ordered Zr0.5Ti0.5O2 (C2/m, #12), (001) slab, slab thickness = 7.2 Å / PBEsol / surface energy σ: 1.38 J m⁻²
ordered Ga0.2Al0.8P0.2Sb0.8 (R3m, #160), (11-20) slab, slab thickness = 6.4 Å / PBE (remark: doubtful: it includes the strain energy of another functional's geometry) / surface energy σ: 0.57 J m⁻²
CaMn2P2 (P-3m1), (11-20) surface, 7.5 Å film / PBE / DOS within ~0.2 eV of E_F: 0.647 states/eV per atom / electron spin polarization in an energy window around E_F: 2.24 % / largest on-site spin moment: 2.818 μ_B
Li2Pt3 (C2/m, #12) / LDA / theoretical band-gap energy: 0.00 eV
Al2Si2Sr (P-3m1, #164), (11-20) slab, slab thickness = 6.3 Å / PBE (remark: doubtful: it includes the strain energy of another functional's geometry) / surface energy σ: 0.83 J m⁻²
Mo (Im-3m, #229), neutral interstitial N atom, 32-atom cell, μ_i = μ_i(pure element) / PBEsol / defect formation enthalpy ΔH_f: 0.40 eV
LiPSe4Zn (I-4, #82) / rev-vdW-DF2 / theoretical band-gap energy: 1.35 eV
Al2C4Ti3W3 (P-3m1, #164), neutral Ti vacancy (6-fold site), 48-atom simulation cell / PBE / average outward displacement of the defect's nearest neighbors: 0.019 Å / largest atomic shift in the host crystal: 0.052 Å
NbO6Sr2Ti (I4/m, #87) / AM05 / V/N: 12.5 Å3/atom
TiW (Cmmm) / PET-OMat-S (machine-learned potential) / V/N: 16.2 Å3/atom
C2SiTi (P3m1, #156), (11-20) slab, slab thickness = 9.7 Å / PBE / electron affinity χ: 3.27 eV
Al5As4GaP2 (Cm, #8) / r2SCAN / theoretical max. energy gap near E_F: 1.758 eV / theoretical ε(lowest unoccupied) − ε(highest occupied): 1.758 eV
CoPRe (Pnma, #62), (010) slab, slab thickness = 7.5 Å / PW91 / DOS within ~0.2 eV of E_F: 0.886 states/eV per atom
ordered W0.5Mo0.5 (P2/m, #10) / LDA (remark: doubtful: it includes the strain energy of another functional's geometry) / enthalpy of formation: 0.00 eV per atom
tetragonal As2BaNi2 (I4/mmm, #139), (101) slab, slab thickness = 11.6 Å / r2SCAN / DOS within ~0.2 eV of E_F: 0.625 states/eV per atom
Nb3TiZr2 (P-6m2, #187) / LAK / DOS within ~0.4 eV of E_F: 1.188 states/eV per atom